With DFT-r2SCAN, we obtain for the neutral tin vacancy in a sheet of At4 Mg1 Sn1 (calculated in a cell of 36 atoms) a height between the outermost atoms of 3.671 Å, a mean outward shift of the defect site's first shell of neighbours of -0.062 Å and a largest shift of a host atom of 0.184 Å.